Within HSE, an As substitutional on S in corderoite (Cl2Hg3S2) (substituted fraction x = 1/8) is found to have a computed ε(lowest unoccupied) − ε(highest occupied) of 1.352 eV, a net magnetic moment of the simulation cell (spin only) of 1 μ_B and a largest atomic spin magnetic moment of 0.322 μ_B.
Within r²SCAN, Ni4GeSi3 (Pmm2) is found to have a c of 4.699 Å, a ρ_calc of 6.917 g/cm^3, a mean nearest-neighbour distance of 2.327 Å and a mean bond length at the Ge site for 10-fold coordination of 2.544 Å.
A neutral Se vacancy (site 1 of 3) in Al4SSe3 (P3m1) (pure-element reservoirs, 32-atom supercell) was studied in r2SCAN+D3(BJ), where its defect formation enthalpy ΔHf equals 3.69 eV.
A thin (111)-oriented layer of In2Pt (roughly 15 Å in thickness, outermost In sites occupied by Ga) was studied in GGA-PBEsol, where its density of electronic states g(E) within roughly 0.2 eV on either side of the Fermi level equals 0.433 states/eV per atom.
A (001)-oriented surface of Ge2LaTi (Cmcm) (8.3-Å-thick slab) was studied in GGA-PBEsol, where its computed energy gap equals 0.00 eV.
A neutral Ni-on-Rh antisite in Al10Ni3Rh2 (P4/mmm) (pure-element reservoirs, 30-atom supercell) was studied in r2SCAN+rVV10 (remark: doubtful: it includes the strain energy of another functional's geometry), where its defect formation enthalpy ΔHf equals 1.04 eV.
Within PBE0@PBE, a N substitutional on O (site 1 of 3) in O5Ta2 (Cmmm) (10% N doping) (remark: doubtful) is found to have a computed maximum bandgap in the neighbourhood of the Fermi energy of 2.348 eV. As measured, undoped O5Ta2 (phase not stated) has a band gap of 4.0 eV.
Within r²SCAN, a (001)-oriented surface of AlBMo MAB phase (Cmcm) (6.2-Å-thick slab) is found to have an E_surf of 2.94 J/m^2.